Calculated properties

The reaction O-H* + Ga(NMe2)3 → O-Ga(NMe2)2* + HNMe2 (first ligand exchange) on hydroxylated rutile SnO<sub>2</sub>(110) with 4.7 terminal OH and 4.7 bridging OH per nm² (1.29 nm² cell) was studied in r²SCAN+rVV10 (remark: sensitive to the slab's thickness), where its new Ga-O bond length in the product equals 1.83 angstrom.